DFT results

When the H-terminated Si0.5Ge0.5(100)-(2×1) surface with one H per dimer atom (periodic surface cell, 1.23 nm² in area) is calculated with r2SCAN+rVV10 (remark: one random arrangement of the alloy), the E_HOMO of the slab (vs. vacuum level) is -5.04 eV and the LUMO level of the slab relative to vacuum is -3.58 eV.